Computed values

DFT-PBEsol predicts that B substituting for Si at the coincidence interface of tetragonal WSi$_2$(110) with Si-terminated 3C-SiC(111) (0.71 nm² of interface per solute atom, surface cell ratio 4:9, relative rotation 0.2°, residual SiC strain -1.7% / -2.5%) (remark: not checked against measurements; an idealized interface, with no sites tried inside the SiC) has a solute binding energy at the most stable site relative to a substitutional site in bulk WSi$_2$, negative if bound of 0.30 eV.